Computed values

DFT (PBEsol) run on monoclinic K₂SnCl₆, under biaxial strain of +1.6% in the (010) plane (remark: doubtful) finished: direction-averaged hole mass m_h (harmonic mean) = 2.920 m₀
DFT (PBEsol) run on Hf4TaN5 (I4/mmm) (remark: doubtful) finished: DOS within ~0.2 eV of E_F = 0.324 states/eV per atom
SevenNet-l3i5+D3(BJ) (machine-learned potential) run on trigonal YInGa₂O₆ (P3̄m1, No. 164) finished: G_Hill = 69.08 GPa, Young's modulus (Voigt–Reuss–Hill average) = 182.1 GPa, second-order elastic constant C11 = 239.7 GPa, second-order elastic constant C12 = 124.6 GPa, second-order elastic constant C13 = 131.3 GPa, second-order elastic constant C33 = 244.9 GPa
DFT (PBE) run on Ho2Rh6Co6P7 (P-3) finished: lattice parameter a = 9.356 Å, c = 3.729 Å
DFT (PBE) run on YCl3, sheet, +0.75% biaxial strain in its plane finished: conduction band minimum below the vacuum level = 3.24 eV
DFT (PBEsol) run on trigonal SnSi₄C₅ (P3m1, No. 156), under biaxial strain of +1.5% in the (112̄0) plane finished: calculated energy gap = 0.43 eV
PET-OMat-S (machine-learned potential) run on monoclinic Pd₂AuAg (C2/m, No. 12) (remark: without LO-TO splitting) finished: highest optical phonon frequency at Γ = 188 cm⁻¹
DFT (PBEsol) run on monoclinic SnSiO₄ (Pc, No. 7), ε_[010] = +1%, uniaxial (remark: doubtful) finished: direction-averaged hole mass m_h (harmonic mean) = 5.202 m₀
DFT (PBEsol) run on orthorhombic BaSrTi₂O₆ (Amm2, No. 38), at a pressure of 8 GPa finished: cell volume per atom = 11.7 Å³/atom
DFT (PBE) run on ZrPtSi (F-43m), -1.5% biaxial strain in the (001) plane, other dimensions held finished: calculated energy gap = 1.33 eV
SCAN run on TaNbCN (P4/mmm), +3% uniaxial strain along [001] finished: cell volume per atom = 11.2 Å³/atom
r2SCAN meta-GGA run on cubic K₂SeBr₆ (Fm3̄m, No. 225), at a pressure of 3 GPa finished: calculated min. direct gap = 2.108 eV
RPBE run on Hf3Co3Ge2Si (P-6) (remark: doubtful) finished: cell volume per atom = 15.4 Å³/atom
r2SCAN meta-GGA run on PtHg2 (P4/mmm), +3% uniaxial strain along [110], other dimensions held (remark: doubtful) finished: energy difference ΔE with respect to the unstrained lattice = 5.710 meV atom⁻¹
PET-OMat-S (machine-learned potential) run on orthorhombic Sn₄CSi₃ (Pmm2, No. 25) finished: lowest optical phonon frequency at Γ (imaginary shown as negative) = 38.23 cm⁻¹
DFT (PBE) run on monoclinic W₂Mo₂GeSi₇ (Pm, No. 6) finished: heat of formation = -0.36 eV/atom